Simulation summary

PBEsol+U run on O6 Pb2 Sn1 Ti1 (space group P4/mmm, no. 123) finished: cell volume per atom = 12.9 Å^3/atom